Computed values

Task: estimate the DFT-r2SCAN result for the point defect Mn_{Ti} in anatase (titanium dioxide) (N↑ − N↓ equivalent to 3 μB at q = 0 and 4 μB at q = -1) (remark: the host also self-traps holes; such values missed their lab check).
Answer: emission linewidth at 0 K for hole capture by the -1 charge state 0.56 eV

Task: estimate the HISS result for the point defect N_{O} in A-lanthanum oxide (spin-polarized, total moment 0 μB at charge state +1 and 1 μB at charge state 0, not the lowest-energy structure but a metastable one at charge state 0) (remark: one charge is never the lowest (negative U); the host also self-traps holes; such values missed their lab check).
Answer: emission linewidth at 0 K for hole capture by the 0 charge state 0.44 eV

Q: What does HISS give for the point defect Pd_{Mg} in rocksalt magnesium oxide (N↑ − N↓ equivalent to 1 μB at q = +1 and 2 μB at q = 0) (remark: such values missed their lab check)?
A: The spectral width of the emission at T = 0 K (e⁻ capture, initial q = +1) is 0.87 eV and the emission linewidth at 0 K for hole capture by the 0 charge state is 0.75 eV.

Task: estimate the DFT-r2SCAN result for B on C's site next to Mg on Si's site in 4H-SiC in P63mc (on the quasi-cubic site of C and the quasi-cubic site of Si, net spin 2 μB at charge +1 and 1 μB at charge 0, in a metastable form at charge 0) (remark: one charge is never the lowest (negative U); such values missed their lab check).
Answer: emission linewidth at 0 K for hole capture by the 0 charge state 0.37 eV